Compound	Space group	Theory	Remark	E_mix (ref. ZrTiF6 and ZrTiCl6, both Fm-3m) [meV/atom]
ZrTiCl4F2	I4/mmm	DFT (r2SCAN)	doubtful: the cell and its end members may not have kept one structure	-26.89
ZrTiClF5	I4mm	DFT (r2SCAN)	not the ground state; doubtful: the cell and its end members may not have kept one structure	-3.137